With DFT (r2SCAN), we obtain for caesium magnesium bromide (#194) (using the CsMgCl₃ cell parameters) a mean distance to the nearest neighbour of 2.818 Å and a mean distance from the Br site to its 2 nearest neighbours of 2.612 Å.
Calculations on Sc₂Na₂S₃Te (#5) (using the Na₂Al₂S₃Te cell parameters) with DFT (PBEsol) yield a mean distance to the nearest neighbour of 2.488 Å and a mean distance from the Sc site to its 3 nearest neighbours of 2.384 Å.
Calculations on PdTe2 (P-3m1) (-2.25% uniaxial strain along [0001], other dimensions held) with DFT (r2SCAN) yield a mean distance to the nearest neighbour of 2.715 Å, a shortest distance from Te to its first shell of neighbours of 2.715 Å and a longest distance from Te to its first shell of neighbours of 2.715 Å.
With DFT (r2SCAN), we obtain for Ga₄InCuS₈ (#111) (using the CuInGa₄Se₈ cell parameters) a mean distance to the nearest neighbour of 2.364 Å and a mean distance from the S site to its 3 nearest neighbours of 2.393 Å.
With DFT (r2SCAN), we obtain for CoYLa (#71) (+1.6% strain along [100], no Poisson relaxation) a mean distance to the nearest neighbour of 2.693 Å, a shortest distance from La to its first shell of neighbours of 2.634 Å and a longest distance from La to its first shell of neighbours of 2.634 Å.
With DFT (r2SCAN), we obtain for CuHf (#51) (using the HfPd cell parameters) a mean distance to the nearest neighbour of 2.794 Å and a mean distance from the Cu site to its 12 nearest neighbours of 2.950 Å.
With DFT (r2SCAN), we obtain for HfSSe (#62) (remark: doubtful: two programs disagree under PBEsol) a mean distance to the nearest neighbour of 2.624 Å.
Calculations on VTaHf₂C₄ (#65) (using the Hf₂TaNbC₄ cell parameters) with DFT (r2SCAN) yield a mean distance to the nearest neighbour of 2.267 Å and a mean distance from the V site to its 6 nearest neighbours of 2.264 Å.
With DFT (r2SCAN), we obtain for tantalum monoboride (#63) (+1.5% strain along [001], no Poisson relaxation) a mean distance to the nearest neighbour of 2.161 Å, a shortest distance from Ta to its first shell of neighbours of 2.406 Å and a longest distance from Ta to its first shell of neighbours of 2.555 Å.
Calculations on ZnSr₂Si₃ (#8) (using the Sr₂ZnAl₃ cell parameters) with DFT (PBEsol) yield a mean distance to the nearest neighbour of 2.784 Å and a mean distance from the Si site to its first shell of neighbours of 2.985 Å.
With DFT (r2SCAN), we obtain for Cu₄CaP₂ (#166) (+1% (0001) biaxial strain, out-of-plane dimension fixed) a mean distance to the nearest neighbour of 2.435 Å, a shortest distance from P to its first shell of neighbours of 2.336 Å and a longest distance from P to its first shell of neighbours of 2.350 Å.
Calculations on RhTiLiGe (#216) (using the LiHfRhGe cell parameters) with DFT (r2SCAN) yield a mean distance to the nearest neighbour of 2.676 Å and a mean distance from the Ti site to its 8 nearest neighbours of 2.676 Å.
Calculations on AuCa₂B (#160) (using the Ca₂IrB cell parameters) with DFT (r2SCAN) yield a mean distance to the nearest neighbour of 2.561 Å and a mean distance from the Au site to its 3 nearest neighbours of 2.120 Å.
With DFT (r2SCAN), we obtain for AlCu (Cmcm) (on the lattice of SnCu) a mean distance to the nearest neighbour of 2.619 Å and a mean distance from the Al site to its 7 nearest neighbours of 2.787 Å.
With DFT (r2SCAN), we obtain for RuO2 (P42/mnm) (+3% biaxial strain in the (110) plane, other dimensions held) a mean distance to the nearest neighbour of 1.970 Å, a shortest distance from O to its first shell of neighbours of 1.944 Å and a longest distance from O to its first shell of neighbours of 2.040 Å.
With r2SCAN+D3(BJ), we obtain for Pb₂TiS₃Se₃ (#156) (using the TiSn₂S₃Se₃ cell parameters) a mean distance to the nearest neighbour of 2.622 Å and a mean distance from the Pb site to its 6 nearest neighbours of 2.698 Å.